DFT results

Br2Cl3F3 (No. 8), -2.4% uniaxial strain parallel to [010] / LDA (remark: doubtful: it relaxed to a cell whose proportions differ from the given one's by over 8%) / electron effective mass: 0.91 mₑ
CsSrBr3 (No. 1), P = 1 GPa / PBE / electron effective mass: 0.36 mₑ